Simulation summary

* hexagonal TlNiCl3 (P63/mmc): r2SCAN+U calculated smallest direct gap 3.32 eV, calculated fundamental gap including spin–orbit effects 3.19 eV
* orthorhombic ZrAu2Zn2 (Cmcm): r2SCAN (remark: metallic, and in good metals electrons carry most of the heat) B/G 4.53, longitudinal wave velocity 3.79 km s⁻¹, transverse acoustic velocity 1.57 km s⁻¹, average acoustic velocity 1.77 km s⁻¹, TD 205 K, theoretical minimum κL 0.58 W/(m·K)
* monoclinic ordered SnTe0.2S0.8 (C2/m): r2SCAN+rVV10 (remark: metallic, and in good metals electrons carry most of the heat) B/G 1.75, longitudinal wave velocity 3.99 km s⁻¹, transverse acoustic velocity 2.27 km s⁻¹, average acoustic velocity 2.53 km s⁻¹, TD 255 K, theoretical minimum κL 0.55 W/(m·K)
* tetragonal Tb2MgPd2 (P4/mbm): r2SCAN terbium 5d density of states at the Fermi energy per eV per terbium atom 1.16, palladium 4d density of states at the Fermi energy per eV per palladium atom 0.12
* tetragonal Nb2VGa2 (P4/mbm): r2SCAN Nb atomic magnetic moment μ(Nb) -0.20 μB, V atomic magnetic moment μ(V) 0.80 μB
* orthorhombic CaZn5Al7 (Imm2): r2SCAN worst-axis resistivity scaling figure of merit ρ0 × λ 11.9 ×10⁻¹⁶ Ω m²
* VMnP (P-62m): r2SCAN stiffness coefficient c11 301 GPa, stiffness coefficient c12 74.0 GPa, stiffness coefficient c13 108 GPa, stiffness coefficient c33 283 GPa, stiffness coefficient c44 131 GPa
* cubic FeRh7 (Fm-3m): r2SCAN zz component of the Fe electric-field-gradient tensor in its principal axis system -0.28 ×10²¹ V/m², Fe quadrupolar asymmetry parameter ηQ 0.00
* triclinic C18H14Cl4CuN4O10 (P-1): HSE06 calculated smallest direct gap 2.10 eV
* monoclinic C8H10Cl2O4Pb2 (P21/c): r2SCAN shifted to the HSE06 gap+SOC direct absorption onset at α = 1 μm⁻¹ 4.58 eV, calculated energy difference ΔE (absorption onset minus band gap) 0.22 eV, direct absorption onset at α = 10 μm⁻¹ 4.76 eV, absorption coefficient at 589 nm from direct transitions 0.00 per μm, photovoltaic efficiency limit of a 0.5 μm film from direct optical transitions 0.0 %
* monoclinic SiO2 (C2/c): r2SCAN electron effective mass me* at 4° from c 0.60 m_0, electron effective mass m* along a direction tilted 4° from the reciprocal axis a* 0.63 m_0, effective electron mass in the b direction 0.64 m_0 [experiment: SiO2 (amorphous): electron mass 0.5 m_e (film, tunnelling effective mass, thermally grown thin oxide, Fowler-Nordheim tunnelling)]
* tetragonal Sc2MnInC (P4/mmm): r2SCAN 5p orbital population per In atom (occupied states) 2.7, EF-referenced center of mass of the occupied In 5p partial DOS -2.08 eV, 2p orbital population per C atom (occupied states) 3.6, EF-referenced center of mass of the occupied C 2p partial DOS -3.12 eV
* monoclinic Bi2ZnS4 (C2/m): r2SCAN shifted to the HSE06 gap calculated energy difference ΔE (absorption onset minus band gap) 0.24 eV, direct absorption onset at α = 10 μm⁻¹ 2.73 eV, absorption coefficient at 589 nm from direct transitions 0.00 per μm, photovoltaic efficiency limit of a 0.5 μm film from direct optical transitions 15.4 %
* monoclinic C8H9NS (P21/c): r2SCAN+rVV10 rigidity modulus 5.9 GPa, elastic modulus 15.3 GPa, Poisson's ratio (μ) 0.30, D_calc 1.38 g/cc, inverse volume compressibility 11.8 GPa, AU 1.3
* orthorhombic Mg8CuAu2 (Immm): r2SCAN plasma energy 5.94 eV, Fermi-surface rms average of vF 9.16 ×10⁵ m/s, bulk resistivity × electron mean free path 13.6 ×10⁻¹⁶ Ω m², minimum plasma energy ħω_p 5.57 eV, max. plasma freq. 6.47 eV, best-axis ρλ 12.0 ×10⁻¹⁶ Ω m²
* monoclinic Y2Cu7Zn3 (P2/m): r2SCAN absorptive part of the interband relative permittivity at 0.5 eV 110, absorptive part of the interband relative permittivity at 0.75 eV 49, absorptive part of the interband relative permittivity at 1 eV 28, absorptive part of the interband relative permittivity at 1.25 eV 21, absorptive part of the interband relative permittivity at 1.5 eV 15, absorptive part of the interband relative permittivity at 2 eV 7.1